Calculated properties

Ti3CN2 in #63, (001) surface, film thickness 8.5 Å / N12 (remark: doubtful: it includes the strain energy of another functional's geometry) / γ_surf: 1.4 J/m2
Pd3Te2 in Cmcm, (100) surface, 5.8 Å film / DFT-PBEsol / γ_surf: 0.7 J/m2
Y3AsS2 in Immm, (100) surface, 5.9 Å film / SevenNet-l3i5 (machine-learned potential) / γ_surf: 1.0 J/m2
orthorhombic nickel monogermanide in #62, (110) surface, film thickness 7.2 Å / BEEF-vdW (remark: doubtful: it includes the strain energy of another functional's geometry) / γ_surf: 1.5 J/m2
GdPdAl in P-62m, (10-10) surface, 6.2 Å film / DFT (r2SCAN) (remark: doubtful: it includes the strain energy of another functional's geometry) / γ_surf: 1.4 J/m2
In2Ga2STe3 in #160, (11-20) surface, film thickness 4.1 Å / SevenNet-l3i5 (machine-learned potential) / γ_surf: 0.1 J/m2
CdHg4STe4 in Imm2, (100) surface, 4.5 Å film / PET-OMat-S (machine-learned potential) / γ_surf: 0.1 J/m2
TiW2 in #139, (100) surface, film thickness 11.0 Å / hybrid DFT (HSE06) (remark: doubtful: it includes the strain energy of another functional's geometry) / γ_surf: 3.3 J/m2
Ti2Ni3Si4 in P-3m1, (11-20) surface, 5.7 Å film / DFT (r2SCAN) / γ_surf: 1.9 J/m2
strontium diphosphate in #12, (110) surface, film thickness 17.0 Å / HSE12s (remark: doubtful: it includes the strain energy of another functional's geometry) / γ_surf: 0.5 J/m2
CrFeCoGa in #216, (110) surface, film thickness 8.0 Å / HISS (remark: doubtful: it includes the strain energy of another functional's geometry) / γ_surf: 0.5 J/m2
Fe4Co3 in #166, (0001) surface, film thickness 5.7 Å / hybrid DFT (HSE06) (remark: doubtful: it includes the strain energy of another functional's geometry) / γ_surf: 2.4 J/m2
PtZn3 in Pmmn, (100) surface, 8.7 Å film / DFT-PBEsol / γ_surf: 1.2 J/m2
Mg3La3Pd2In in #189, (10-10) surface, film thickness 19.6 Å / r²SCAN+SOC (remark: doubtful: it includes the strain energy of another functional's geometry) / γ_surf: 1.0 J/m2
ZnAlPS in #160, (11-20) surface, film thickness 5.7 Å / r²SCAN+D3(BJ)-ATM / γ_surf: 1.0 J/m2
zircon-type lutetium vanadate in #141, (100) surface, film thickness 10.5 Å / DFT (r2SCAN) / γ_surf: 0.7 J/m2
tristrontium aluminate in #139, (101) surface, film thickness 11.0 Å / DFT-PBEsol / γ_surf: 1.0 J/m2
Nb4SnC2S in P-6m2, (11-20) surface, 8.1 Å film / hybrid DFT (HSE06) (remark: doubtful: it includes the strain energy of another functional's geometry) / γ_surf: 2.2 J/m2
Sc2PtPd in #225, (110) surface, film thickness 13.8 Å / hybrid DFT (HSE06) (remark: doubtful: it includes the strain energy of another functional's geometry) / γ_surf: 1.3 J/m2
LaRhGa3 in I4mm, (100) surface, 4.3 Å film / DFT-PBEsol / γ_surf: 1.3 J/m2
W4Ni3 in Cm, (010) surface, 6.6 Å film / hybrid DFT (HSE06) (remark: doubtful: it includes the strain energy of another functional's geometry) / γ_surf: 2.9 J/m2
Sc6AsS5 in #12, (010) surface, film thickness 11.0 Å / DFT-PBEsol / γ_surf: 1.2 J/m2
SrScSn in P4/nmm, (100) surface, 7.2 Å film / r²SCAN+SOC (remark: doubtful: it includes the strain energy of another functional's geometry) / γ_surf: 0.9 J/m2
Ba4PBiO in #107, (100) surface, film thickness 10.2 Å / DFT-PBEsol / γ_surf: 0.5 J/m2
Ta2Ti3C5 in #71, (010) surface, film thickness 8.7 Å / BEEF-vdW (remark: doubtful: it includes the strain energy of another functional's geometry) / γ_surf: 1.7 J/m2
YNi4Sn6 in I-42m, (100) surface, 10.1 Å film / r²SCAN+SOC (remark: doubtful: it includes the strain energy of another functional's geometry) / γ_surf: 0.9 J/m2
Ba3Al4 in #71, (010) surface, film thickness 12.7 Å / DFT-PBEsol / γ_surf: 0.7 J/m2
ScZrAl in #107, (110) surface, film thickness 11.1 Å / HISS (remark: doubtful: it includes the strain energy of another functional's geometry) / γ_surf: 1.6 J/m2
Co2Pt in I41/amd, (001) surface, 11.0 Å film / N12 (remark: doubtful: it includes the strain energy of another functional's geometry) / γ_surf: 2.2 J/m2
In3GaPSb3 in #8, (010) surface, film thickness 4.4 Å / GAM (remark: doubtful: it includes the strain energy of another functional's geometry) / γ_surf: 0.2 J/m2
ScVO3 in R-3, (11-20) surface, 10.3 Å film / PET-OMat-S (machine-learned potential) / γ_surf: 1.4 J/m2
Ta3Nb3Pt2 in #155, (10-10) surface, film thickness 10.5 Å / DFT-PBEsol / γ_surf: 2.8 J/m2